{"formula": "α-Si3N4", "sg": "P31c", "case": "Pt on Si's site, on the 6c site with 4 N neighbours at a mean 1.74 Å", "xc": "r2SCAN", "nearest-neighbour Pt–N distance, charge state -2 [Å]": 2.03, "off-center displacement of Pt (charge state -2) [Å]": 0.50, "nearest-neighbour Pt–N distance, charge state -3 [Å]": 2.05, "off-center displacement of Pt (charge state -3) [Å]": 0.64, "nearest-neighbour Pt–N distance, charge state -4 [Å]": 2.06, "off-center displacement of Pt (charge state -4) [Å]": 0.78}
{"formula": "h-BN", "sg": "P63/mmc", "case": "Pt on B's site", "xc": "HSE06", "nearest-neighbour Pt–N distance, charge state -2 [Å]": 2.10, "off-center displacement of Pt (charge state -2) [Å]": 1.36, "nearest-neighbour Pt–N distance, charge state -3 [Å]": 2.01, "off-center displacement of Pt (charge state -3) [Å]": 1.05}
{"formula": "GaN", "case": "platinum interstitial defect (Pt_i)", "xc": "HSE06", "nearest-neighbour Pt–N distance, charge state +4 [Å]": 2.06, "nearest-neighbour Pt–N distance, charge state +2 [Å]": 1.79, "nearest-neighbour Pt–N distance, charge state +1 [Å]": 1.88, "nearest-neighbour Pt–N distance, charge state 0 [Å]": 1.97}